r2SCAN meta-GGA gives Al2ZnCuIr2Zr3 in Amm2 an absorption of a small sphere in water (400 to 700 nm) of 13 μm²/μm³ and an absorption of a small sphere in water (700 to 1350 nm) of 3.8 μm²/μm³.
r2SCAN+rVV10 shifted to the HSE06 gap predicts that gamma-CaCl2·4H2O has a refractive index at 589 nm (along b) of 1.51, a refractive index at 589 nm (at 16° from c) of 1.55 and a refractive index at 589 nm (at 36° from a) of 1.55.